With r²SCAN, we obtain for MgZnO2 [P4/mmm] (under biaxial strain of +1% in the (001) plane) an elastic strain energy of 1.578 meV per atom and a mean in-plane stress (negative in compression) of 2.764 GPa.
Calculations on KAsGeO [R3m] with r²SCAN yield a volume of 32.6 Å3/atom.